Calculated properties

Task: estimate the DFT-PBEsol result for the (001) surface of Co3PdNi (Cmcm) (8.1 Å film).
Answer: density of states within about 0.2 eV of the Fermi energy 1.081 states/eV per atom, near-EF spin polarization -68.66 % and largest local spin magnetic moment μ_spin 1.883 μ_B

Q: What does DFT-PBEsol give for a neutral Pd-on-Zn antisite defect in TiPdZnAl (No. 216) (periodic cell with 32 atoms)?
A: The density of states within about 0.4 eV of the Fermi energy is 0.550 states/eV per atom.

Task: estimate the DFT-PBEsol result for Gd3Ag3Si2Ge (No. 189).
Answer: volume per atom 20 Å³ per atom

Task: estimate the DFT-PBEsol result for Ga substituting for Si (site 2 of 2) in Hf3Si3N8 (C2) (1 in 6).
Answer: substitution energy 2.1 eV

Q: What does GAM give for BaMgPt2Zn (I-4m2)?
A: The density of states within about 0.4 eV of the Fermi energy is 0.354 states/eV per atom.

Q: What does hybrid DFT (HSE06) give for a Cu atom occupying a Co lattice site in BaCo2P4 (No. 139) (1/8 substitution) (remark: doubtful: it includes the strain energy of another functional's geometry)?
A: The substitution energy is 0.2 eV.

Q: What does N12 give for a neutral Bi-on-Ni antisite in Ni3In2Bi (P-6m2) (36-atom cell)?
A: The density of states within about 0.4 eV of the Fermi energy is 0.516 states/eV per atom.

Q: What does PET-OMAD-S (machine-learned potential) give for ordered InP0.25Sb0.75 (No. 160)?
A: The volume per atom is 32 Å³ per atom.